DFT results

HSE06 run on vacant N site near the junction of Si3N4 with the (111) surface of Si, 1.2 Å into the amorphous Si3N4 from interface 1, at a site bonded to 3 Si (remark: one site in one model; the defect moves or rebonds away from this site) finished: total spin magnetization in charge state +1 = 0.00 μ_B, nearest Si–Si spacing across the vacancy for q = +1 = 2.65 Å
RPBE-D3(0) on r²SCAN+rVV10 geometries run on system of one P atom and a single unsupported 1H-MoS2 sheet without defects, at the transition state for passing through finished: net spin magnetisation = 1 μ_B
HSE06 run on V_Si near the SiO2/Si0.75Ge0.25(001) interface (Si0.75Ge0.25 pseudomorphic to Si), 5.0 Å into the Si0.75Ge0.25 from interface 1, at a site bonded to 1 Ge + 3 Si (remark: one site in one model) finished: total spin magnetization in charge state -2 = 0.00 μ_B, nearest Si–Si spacing across the vacancy for q = -2 = 2.47 Å
HSE06 run on near-interfacial aluminum vacancy in the Al2O3/Al0.25Ga0.75N(0001) system, 4.1 Å into the Al0.25Ga0.75N from interface 2, the N face, (000-1), of Al0.25Ga0.75N against Al2O3, at a site bonded to 4 N (remark: one site in one model) finished: total spin magnetization in charge state -1 = 2 μ_B, nearest N–N spacing across the vacancy for q = -1 = 3.48 Å, Hirshfeld spin on the main spin-bearing atom, N, q = -1 = 0.76 μ_B
HSE06 run on H interstitial near the amorphous La2O3/amorphous SiO2 interface, 4.0 Å into the amorphous La2O3 from interface 1, bonded to 1 La + 1 O at charge +1, bonded to 3 La at charge -1 (remark: one site in one model; the H stays a proton, with its electrons on the stack's own atoms; a charge may be bound only by the small cell) finished: total spin magnetization in charge state 0 = 1 μ_B, minimum bond length at the H atom (H–O bond), charge state 0 = 0.986 Å, IAO charge of the H atom, charge state 0 = 0.35 e, Hirshfeld spin on the main spin-bearing atom, La, q = 0 = 0.20 μ_B
HSE06 run on As on the Ga site near the interface of Al2O3 on As-terminated GaAs(001), 8.1 Å into the GaAs from interface 2, the lower As-terminated (001) face of GaAs against Al2O3, at a site bonded to 4 As (remark: one site in one model) finished: total spin magnetization in charge state 0 = 0.00 μ_B, nearest-neighbour distance of the As atom (As–As), q = 0 = 2.540 Å, IAO charge of the As atom, charge state 0 = 0.17 e
HSE06 run on near-interface V_O–H defect in the m-HfO2(001)/a-SiO2 stack, 0.5 Å into the monoclinic HfO2 from interface 2 (remark: one site in one model; the passivant doesn't stay bonded at the defect; its depth differs with its charge) finished: total spin magnetization in charge state +3 = 0.00 μ_B, minimum bond length at the H atom (H–O bond), charge state +3 = 0.969 Å, IAO charge of the H atom, charge state +3 = 0.41 e
HSE06 run on V_O carrying 2 extra F atoms near the Al2O3 interface with cation-terminated In0.5Ga0.5As(001), 0.1 Å into the In0.5Ga0.5As from interface 1, the upper cation-terminated (001) face of In0.5Ga0.5As against Al2O3 (remark: one site in one model) finished: total spin magnetization in charge state 0 = 0.00 μ_B
HSE06 run on CH3-treated Si dangling bond (N3 back-bonded) near the Si3N4/GaN interface on the polar faces, 1.0 Å into the amorphous Si3N4 from interface 2, the N face, (000-1), of GaN against Si3N4 (remark: one site in one model) finished: total spin magnetization in charge state 0 = 0.00 μ_B
HSE06 run on V_O near the interface of orthorhombic HfO2 with its (100) face on amorphous Al2O3, 0.1 Å into the amorphous Al2O3 from interface 2, at a site bonded to 2 Al + 2 Hf (remark: one site in one model) finished: total spin magnetization in charge state +2 = 0.00 μ_B, minimum cross-vacancy Al-Hf distance, q = +2 = 3.15 Å
HSE06 run on near-interfacial nitrogen vacancy in the HfO2/GaN(0001) system, 6.2 Å into the GaN from interface 2, the N face, (000-1), of GaN against HfO2, at a site bonded to 4 Ga (remark: one site in one model) finished: total spin magnetization in charge state -1 = 0.00 μ_B, nearest Ga–Ga spacing across the vacancy for q = -1 = 2.66 Å
HSE06 run on V_Ga near the interface of SiO2 on the polar faces of Al0.25Ga0.75N, 0.8 Å into the Al0.25Ga0.75N from interface 1, the metal face, (0001), of Al0.25Ga0.75N against SiO2, at a site bonded to 3 N + 1 O (remark: one site in one model) finished: total spin magnetization in charge state -1 = 0.00 μ_B, minimum cross-vacancy O-N distance, q = -1 = 1.48 Å